Simulation summary

Within optB88-vdW//r2SCAN+rVV10, the reaction MoF6 → MoF5* + F* on OH-terminated disordered RuO2 layer on Ru(0001) at 3.8 OH/nm², modelling native ruthenium oxide (slab cell with a surface area of 1.57 nm²) (remark: not checked against measurements; a structure isn't fully relaxed; its electronic state is in doubt; one patch of a glass that a learned potential made) is found to have a reaction energy (from the separated reactants to the adsorbed products) of -0.74 eV. the dissociation of adsorbed SiHCl into adsorbed SiH and Cl on Ru(0001) was studied in r2SCAN+rVV10//rev-vdW-DF2 (remark: not checked against measurements), where its reaction energy (each species adsorbed separately) equals -0.52 eV. The reaction [C2H6N]* + Ru(C6H6)(chd) → [C2H6N]Ru(C6H6)* + chd (Ru(C6H6)(chd) = (benzene)(1,3-cyclohexadiene)ruthenium) at a full inhibitor layer of bis(dimethylamino)dimethylsilane (bound by SiMe2(NMe2)2 → SiC4H12N* + C2H6N*; 1.1 per nm²) on clean TiN(100) surface (slab cell with a surface area of 1.78 nm²) was studied in r2SCAN+rVV10 (remark: not checked against measurements; a spectator ligand has slipped on or left its metal), where its reaction energy (from the separated reactants to the separated products) equals 0.35 eV. Within rev-vdW-DF2, the surface reaction AlH(CH3)2_ads → AlH(CH3)_ads + CH3_ads at the Al/Ir-terminated (110) surface of IrAl (remark: this method puts whole depositions too far uphill; a bond is so stretched that an adsorbate may be little more than its pieces) is found to have a reaction energy (each species adsorbed separately) of -0.35 eV. Within r2SCAN+rVV10, the reaction O-Hf(NMe2)3* → O-Hf(NMe2)(NMeCH2)* + HNMe2 (hydrogen transfer between ligands; following O-H* + Hf(NMe2)4 → O-Hf(NMe2)3* + HNMe2; the grafted Hf is bonded to two O of the surface) on hydroxylated HfO2 (monoclinic) (-111), 2.3 terminal + 2.3 bridging OH/nm^2 (lateral cell area of 1.31 nm²) (remark: not checked against measurements) is found to have a reaction energy (to the separated products) of 2.35 eV, a reaction energy (to the adsorbed products, before desorption) of 1.07 eV and a desorption energy of the gaseous product of 1.28 eV. the reaction HCN* → CH* + N* on Si-terminated ZrSi2(021) (axes c < a < b) was studied in RPBE//rev-vdW-DF2 (remark: not checked against measurements), where its reaction energy (each species adsorbed separately) equals -1.12 eV. Within r2SCAN+rVV10, the reaction EtOH → OEt* + H* (by O-H scission; EtOH = ethanol) on amorphous TiO2 surface with an OH density of 4.1 nm⁻² (slab cell with a surface area of 1.46 nm²) (remark: not checked against measurements; one patch of a glass that a learned potential made) is found to have a reaction energy (from the separated reactants to the adsorbed products) of -0.66 eV. Within RPBE//rev-vdW-DF2, the reaction NbH3(cyclo[CCHCHCHCH])(Cp)* → NbH3(Cp)* + cyclo[CCHCHCHCH]* on Si-terminated NbSi2(10-12) (remark: this method puts whole depositions too far uphill; the surface itself rearranges) is found to have a reaction energy (each species adsorbed separately) of -0.93 eV. the reaction Mo(CH2CCH2)Cp(CO)2* → MoCp(CO)2* + CH2CCH2* on Mo(321) was studied in rev-vdW-DF2 (remark: this method puts whole depositions too far uphill), where its reaction energy (each species adsorbed separately) equals -0.73 eV. the reaction WOF4* + AlH3* → AlH3F* + WOF3* on W(110) was studied in r2SCAN+rVV10//rev-vdW-DF2 (remark: this method puts whole depositions too far uphill), where its reaction energy (each species adsorbed separately) equals -1.80 eV. The reaction SiH3* → SiH* + H2(g) (elimination from an adsorbed fragment; the group's H leaves with one of its own H atoms) at two bonded surface atoms (Si-SiH3 and Si-H) on H-terminated Si(110) except at the reaction site (lateral cell area of 1.25 nm²) was studied in ωB97M-V//r2SCAN+rVV10 (remark: not checked against measurements), where its reaction energy (to the separated products) equals 2.25 eV, its reaction energy (to the adsorbed products, before desorption) equals 2.11 eV and its desorption energy of the gaseous product equals 0.14 eV. Within rev-vdW-DF2//r2SCAN+rVV10, the reaction O-H* + Hf(OtBu)4 → O-Hf(OtBu)3* + tBuOH (Hf(OtBu)4 = tetrakis(tert-butoxo)hafnium) at a full inhibitor layer of butylphosphonic acid (bound by BuPO3H2 + OH* → PC4H10O3* + H2O; 3.4 per nm²), less one molecule per cell, on amorphous SiO2 with 4.1 OH per nm² (1.45 nm² cell) (remark: not checked against measurements; one patch of a glass that a learned potential made; the separated products may be too high; the slab has a lower form) is found to have a reaction energy (from the separated reactants to the separated products) of 0.64 eV. the reaction CHOH* → HCO* + H* on Si-terminated PtSi(011) (axes b < a < c) was studied in RPBE//rev-vdW-DF2 (remark: not checked against measurements), where its reaction energy (each species adsorbed separately) equals -0.67 eV. Within r2SCAN+rVV10//rev-vdW-DF2, the CH3 + O → CH2 + OH reaction with all species adsorbed on Rh(211) (remark: not checked against measurements; the slab's lower magnetic state isn't used) is found to have a reaction energy (each species adsorbed separately) of -0.23 eV. Within optB88-vdW//rev-vdW-DF2, the reaction SiCl2CH2CHCH2* → SiClCH2CHCH2* + Cl* on Co/Si-terminated CoSi(100) (remark: not checked against measurements) is found to have a reaction energy (each species adsorbed separately) of 0.13 eV. Within rev-vdW-DF2, the reaction AlH2Cl* → AlH2* + Cl* on Al/Rh-terminated RhAl(110) (remark: this method puts whole depositions too far uphill) is found to have a reaction energy (each species adsorbed separately) of 0.57 eV. the NiSi(010) surface step SiH2I2(ad) → SiHI2(ad) + H(ad) (Ni/Si-terminated, cell edges b < a < c) was studied in optB88-vdW//rev-vdW-DF2 (remark: not checked against measurements; a bond is so stretched that an adsorbate may be little more than its pieces), where its reaction energy (each species adsorbed separately) equals -0.75 eV. Within RPBE//rev-vdW-DF2, the reaction HCN* → CN* + H* on Si-terminated Mo5Si3(110) (remark: not checked against measurements) is found to have a reaction energy (each species adsorbed separately) of -0.36 eV. Within rev-vdW-DF2//r2SCAN+rVV10, the reaction Zr(NMe2)4 → C8H23N4Zr* + H* (by C-H scission; Zr(NMe2)4 = tetrakis(dimethylamido)zirconium) at a full inhibitor layer of acetic acid (bound by AcOH → C2H3O2* + ½ H2; 6.7 per nm²), less one molecule per cell, on bare Cu(111) (1.48 nm² cell) (remark: not checked against measurements; the inhibitors move aside, over an unknown barrier) is found to have a reaction energy (from the separated reactants to the adsorbed products) of -0.88 eV. Within optB88-vdW//rev-vdW-DF2, the dissociation of adsorbed SiH3CH3 into adsorbed CH3 and SiH3 on the Si-terminated Mo3Si(110) surface (remark: not checked against measurements) is found to have a reaction energy (each species adsorbed separately) of 0.22 eV. decomposition of adsorbed CNH2 to adsorbed NH2 and adsorbed atomic carbon on the Ir(111) surface was studied in rev-vdW-DF2 (remark: not checked against measurements), where its reaction energy (each species adsorbed separately) equals 0.41 eV. The etch step *NbOCl + *Cl → NbOCl2(g) (the Nb is an adatom, and takes Cl from the terrace) on Nb(110) with 3.3 Cl/nm² on the terrace (A = 1.23 nm² per surface cell) was studied in RPBE//r2SCAN+rVV10 (remark: not checked against measurements), where its reaction energy (to the adsorbed products, before desorption) equals 0.52 eV and its reaction energy (to the adsorbed product in its lowest form found) equals 0.34 eV. the reaction SiClI* → SiI* + Cl* on Si-terminated TaSi2(10-12) was studied in r2SCAN+rVV10//rev-vdW-DF2 (remark: not checked against measurements), where its reaction energy (each species adsorbed separately) equals -0.86 eV. Within ωB97M-V//r2SCAN+rVV10, the reaction CH3* + H* → CH2* + H2(g) (elimination from an adsorbed fragment; the group's H leaves with the other site's H) at an atom of a step's edge and the lower terrace's nearest (C-CH3 and Si-H) on stepped (0001) surface of 4H-SiC (bilayer step height), all other surface sites capped by H (lateral cell area of 2.62 nm²) (remark: not checked against measurements) is found to have a reaction energy (to the separated products) of 2.12 eV, a reaction energy (to the adsorbed products, before desorption) of 2.06 eV and a desorption energy of the gaseous product of 0.06 eV.